Simulation summary

Compound, Functional, Remark, 0 K thermochemical limit for the reaction [eV]
"O⁻ formation from gaseous RhO3 by electron-induced ion-pair dissociation, leaving RhO2⁺", r²SCAN-D4//ωB97X-D3(BJ), not checked against measurements, 12.11
gas-phase dissociative electron attachment e⁻ + SnCl3(NMe2) → SnCl3 + NMe2⁻, B2GP-PLYP-D3(BJ)//ωB97X-D3(BJ), not checked against measurements, 2.07
gas-phase ion-pair formation e⁻ + Pd(allyl)(NH2) → Pd(allyl)⁺ + NH2⁻ + e⁻, PBE0-D3(BJ)//ωB97X-D3(BJ), not checked against measurements, 8.66
gas-phase dissociative ionization e⁻ + MnCp(OH) → MnCp⁺ + OH + 2 e⁻, PBE0-D3(BJ)//ωB97X-D3(BJ), not checked against measurements, 10.75